DFT results

a Ge dangling bond with three Ge back-bonds in the near-interface region of Ge(001) covered by GeO2 (1.5 Å into the Ge from interface 2, total charge 0, reaction: Ge• + H2O → Ge-OH + H) was studied in r2SCAN (remark: one path at one site in one model; the end is hardly a minimum; not checked against measurements), where its energy of the final state relative to the neutral dangling bond alone and H2O in the gas equals 1.43 eV. Within HSE06, a Si dangling bond (backed by two Si and one O) near the interface of HfSiO4 on Si(001) (0.7 Å into the Si from interface 1, the upper (001) face of Si against HfSiO4, total charge 0, reaction: Si• + H2O → Si-OH + H) (remark: one path at one site in one model; the released atom ends up bonded, not free; not checked against measurements) is found to have an energy of the final state relative to the neutral dangling bond alone and H2O in the gas of -0.51 eV.